2H-WSe2 (P63/mmc) with F on 2.08% of the Se sites (6.7×10²⁰ cm⁻³), bulk layered crystal, periodic array of neutral dopants, at the undoped r2SCAN+rVV10 lattice, site symmetry m, no spin-orbit coupling; r2SCAN on r2SCAN+rVV10 geometries (remark: not checked against measurements; another form is close in energy, and other methods may prefer it; other states lie between the host-like edges); calculated energy gap between the highest occupied and lowest unoccupied bands of the doped cell on the k-point mesh 0.682 eV
O-doped SiGe (F-43m, 3.7×10²⁰ cm⁻³, 1.56% of Ge sites substituted), ordered alloy, periodic array of neutral dopants, at the undoped r2SCAN lattice, site symmetry mm2, no spin-orbit coupling; LAK on r2SCAN geometries (remark: not checked against measurements; other states lie between the host-like edges); calculated energy gap between the highest occupied and lowest unoccupied bands of the doped cell on the k-point mesh 0.391 eV